Simulation summary

SCAN gives B2NP [R3m, rhombohedral] (remark: doubtful: it includes the strain energy of another functional's geometry) a ΔH_f of -0.37 eV atom⁻¹.
PW91 predicts that BaPd2As2 [P4/mmm, tetragonal] has a ΔH_f of -0.79 eV atom⁻¹.
PBE+U predicts that K3VSi2O7 [Cmcm, orthorhombic] has a ΔH_f of -2.74 eV atom⁻¹.
DFT-LDA predicts that Cs2K3AgO2Te [P-4m2] (remark: doubtful: it includes the strain energy of another functional's geometry) has a ΔH_f of -1.09 eV atom⁻¹.
r²SCAN+D3(BJ) gives Pt3TeSSe4 [Cm] a ΔH_f of -0.44 eV atom⁻¹.
PET-MAD-S 1.6 (machine-learned potential) gives TiSeTe [P3m1, trigonal] (remark: doubtful: it includes the strain energy of another functional's geometry) a ΔH_f of -1.05 eV atom⁻¹.
r²SCAN predicts that TiVO4 [C2/c, monoclinic] (remark: doubtful: it includes the strain energy of another functional's geometry) has a ΔH_f of -2.94 eV atom⁻¹.
AM05 predicts that GeTi2O6 [C2] (remark: doubtful: it includes the strain energy of another functional's geometry) has a ΔH_f of -2.52 eV atom⁻¹.
PET-OMat-S (machine-learned potential) predicts that SbAlNP [P3m1] has a ΔH_f of -0.01 eV atom⁻¹.
revPBE gives Pb2GaNbO6 [P4/mmm] (remark: doubtful: it includes the strain energy of another functional's geometry) a ΔH_f of -1.68 eV atom⁻¹.
GGA-PBEsol gives PtNiGeSi [Pmc21, orthorhombic] a ΔH_f of -0.52 eV atom⁻¹.
rev-vdW-DF2 predicts that W4Se3Te5 [P3m1, trigonal] has a ΔH_f of -0.21 eV atom⁻¹.